First-principles data

Formula  Space group  Functional  Bulk modulus B [GPa]
rhombohedral CaSc<sub>7</sub>O<sub>4</sub>  R3m, #160  r²SCAN  99
orthorhombic Ca<sub>3</sub>B<sub>7</sub>C<sub>13</sub>  Pmm2, #25  r²SCAN  137